First-principles data

| compound | system | functional | result |
|---|---|---|---|
| 2nd intermediate of water cleaving the Si–N bond of Si(NH2)2(OH)–NHSiH3 (cluster model, silicon nitride) in aqueous solution | 4 further explicit waters, in pure water, associative path; at this point: adduct | ωB97M-V/SMD//B3LYP-D4 | Si-N Wiberg bond order (bond to the leaving group) 0.74; intrinsic atomic orbital charge on the central Si 1.77 e; intrinsic atomic orbital charge on the leaving N -1.19 e |
| third transition state for Si–N bond cleavage by aqueous H2PO4⁻ in the silicon nitride cluster model Si(NH2)2F-N(SiH3)2 | 3 further explicit waters, etchant at 1 mol/L, associative path; at this point: Si-O forms and H transfer | ωB97M-V/SMD//B3LYP-D4 | Si-N Wiberg bond order (bond to the leaving group) 0.71; intrinsic atomic orbital charge on the central Si 1.83 e; intrinsic atomic orbital charge on the leaving N -1.34 e; Si-O Wiberg bond order (forming bond) 0.07 |
| TS2 of aqueous Si-N scission by OH⁻ (silicon nitride modeled as the cluster SiF3-NHSiH3) | 1 further explicit water, etchant at 1 mol/L, associative path; at this point: Si-N breaks and 2 H transfers | ωB97M-V/SMD//B3LYP-D4 | Si-N Wiberg bond order (bond to the leaving group) 0.49; intrinsic atomic orbital charge on the central Si 1.98 e; intrinsic atomic orbital charge on the leaving N -1.03 e |
| first transition state of wet H3PO4 etching of the Si-N bond in Si(NHSiH3)F2-NHSiH3, a silicon nitride cluster model, with H3O⁺ in the solution | 3 further explicit waters, etchant at 1 mol/L, its parts already together, associative path; at this point: Si-O forms | ωB97M-V/SMD//B3LYP-D4 | Si-N Wiberg bond order (bond to the leaving group) 0.89; intrinsic atomic orbital charge on the central Si 1.97 e; intrinsic atomic orbital charge on the leaving N -1.19 e; Si-O Wiberg bond order (forming bond) 0.10 |
| fourth transition state in the aqueous cleavage of the Si-N bond of Si(NH2)F2-N(SiH3)2 (a cluster model of silicon nitride) by HF2⁻ with NH4⁺ | 3 further explicit waters, etchant at 1 mol/L, its parts already together, associative path; at this point: H transfer | ωB97M-V/SMD//B3LYP-D4 | Si-N Wiberg bond order (bond to the leaving group) 0.52; intrinsic atomic orbital charge on the central Si 1.91 e; intrinsic atomic orbital charge on the leaving N -1.19 e |
| aqueous F⁻ + SiF3-NHSi(CH3)3 (SiCN cluster model), fourth transition state of Si-N bond cleavage | 3 further explicit waters, etchant at 1 mol/L, associative path; at this point: Si-N breaks | ωB97M-V/SMD//B3LYP-D4 | Si-N Wiberg bond order (bond to the leaving group) 0.05; intrinsic atomic orbital charge on the central Si 2.03 e; intrinsic atomic orbital charge on the leaving N -1.01 e |
| third intermediate in the aqueous cleavage of the Si-N bond of Si(OH)3-NHSiH3 (a cluster model of silicon nitride) by water | 4 further explicit waters, in pure water, associative path; at this point: adduct | ωB97M-V/SMD//B3LYP-D4 | Si-N Wiberg bond order (bond to the leaving group) 0.38; intrinsic atomic orbital charge on the central Si 1.85 e; intrinsic atomic orbital charge on the leaving N -0.94 e |
| the third intermediate in the aqueous cleavage of the Si-N bond of Si(NHSiH3)(NH2)2-NH2 (a cluster model of silicon nitride) by HF with H3PO4 | 3 further explicit waters, etchant at 1 mol/L, its parts already together, associative path; at this point: adduct | ωB97M-V/SMD//B3LYP-D4 | Si-N Wiberg bond order (bond to the leaving group) 0.47; intrinsic atomic orbital charge on the central Si 1.77 e; intrinsic atomic orbital charge on the leaving N -0.76 e |